First-principles data

With HSE, we obtain for C<sub>20</sub>H<sub>12</sub>Cl<sub>2</sub>N<sub>2</sub>Pd [P-1, triclinic] a calculated least direct gap of 2.83 eV and a calculated band gap with spin-orbit coupling of 2.70 eV.
Calculations on YCuSnSeS<sub>2</sub> [Cmcm, orthorhombic] with HSE yield a calculated least direct gap of 2.17 eV, a calculated band gap with spin-orbit coupling of 1.69 eV and a calculated least direct gap with spin-orbit coupling of 2.13 eV.
With r2SCAN+U+rVV10, we obtain for Cr(BF<sub>4</sub>)Cl [C2/m, monoclinic] a calculated least direct gap of 2.47 eV.
With HSE, we obtain for AgCu<sub>2</sub>PS<sub>4</sub> [Pmn2<sub>1</sub>, orthorhombic] a calculated least direct gap of 2.60 eV and a calculated band gap with spin-orbit coupling of 2.43 eV.
Calculations on K<sub>4</sub>MnAs<sub>2</sub>S<sub>8</sub> [P2/c, monoclinic] with r2SCAN+rVV10 yield a calculated least direct gap of 1.87 eV.
With r2SCAN+rVV10, we obtain for Rb3MgCl5 [I4/mcm] a calculated least direct gap of 5.21 eV.
With HSE, we obtain for HgGeS [P3m1, trigonal] a calculated least direct gap of 1.70 eV, a calculated band gap with spin-orbit coupling of 0.94 eV and a calculated least direct gap with spin-orbit coupling of 1.64 eV.
With r2SCAN+U, we obtain for rubidium cerium vanadium oxide (Rb<sub>3</sub>CeV<sub>2</sub>O<sub>8</sub>) [P-3m1, trigonal] a calculated least direct gap of 1.01 eV.
Calculations on Mo2Te3Se [P-6m2] with HSE yield a calculated least direct gap of 0.52 eV, a calculated band gap with spin-orbit coupling of 0.38 eV and a calculated least direct gap with spin-orbit coupling of 0.38 eV.
With r2SCAN+rVV10, we obtain for potassium praseodymium terbium selenide (K<sub>3</sub>Pr<sub>2</sub>TbSe<sub>6</sub>) [C2/m, monoclinic] (remark: 4f levels left out) a calculated least direct gap of 2.57 eV.
Calculations on strontium copper sulfide (SrCu<sub>2</sub>S<sub>2</sub>) [I4<sub>1</sub>/amd, tetragonal] with HSE yield a calculated least direct gap of 3.07 eV and a calculated band gap with spin-orbit coupling of 3.06 eV.
Calculations on RbTl4I5 [Immm] with r2SCAN+rVV10 yield a calculated least direct gap of 2.68 eV and a calculated band gap with spin-orbit coupling of 2.24 eV.
With HSE, we obtain for NaLiB<sub>2</sub>N<sub>2</sub>H<sub>10</sub> [P-1, triclinic] a calculated least direct gap of 5.81 eV and a calculated band gap with spin-orbit coupling of 5.53 eV.
With HSE, we obtain for nickel aluminum oxide (Ni<sub>2</sub>AlO<sub>4</sub>) [Imma, orthorhombic] a calculated least direct gap of 0.48 eV.
Calculations on calcium titanium nitride (CaTi<sub>4</sub>N<sub>6</sub>) [Cmcm, orthorhombic] with HSE yield a calculated least direct gap of 1.46 eV and a calculated band gap with spin-orbit coupling of 1.09 eV.
Calculations on Ba<sub>2</sub>Bi<sub>2</sub>O<sub>2</sub>Se<sub>3</sub> [C2/m, monoclinic] with GW (G0W0 from r2SCAN) yield a calculated least direct gap of 2.26 eV, a quasiparticle weight at valence top of 0.76, a quasiparticle weight at conduction bottom of 0.79, a calculated band gap with spin-orbit coupling of 1.77 eV and a calculated least direct gap with spin-orbit coupling of 1.77 eV.